r2SCAN with HSE06's shift gives amorphous Si18.9B10.6Mg9.8O54.5N6.1 (remark: a learned potential made the glass) a calculated optical band gap (Tauc) of 6.27 eV and a n(633 nm) of 1.565.
r2SCAN with HSE06's shift gives amorphous Si-doped La2O3 (12 cation % Si) (remark: a learned potential made the glass) a calculated optical band gap (Tauc) of 5.15 eV and a n(633 nm) of 2.034.
r2SCAN with HSE06's shift gives amorphous Zn-Ge-W-O (cation ratio Zn:Ge:W = 50:30:20) (remark: a learned potential made the glass) a calculated optical band gap (Tauc) of 4.14 eV and a n(633 nm) of 1.898.
r2SCAN with HSE06's shift predicts that amorphous Bi63Ti20Pb17 oxide (remark: a learned potential made the glass) has a calculated optical band gap (Tauc) of 3.23 eV and a n(633 nm) of 2.381.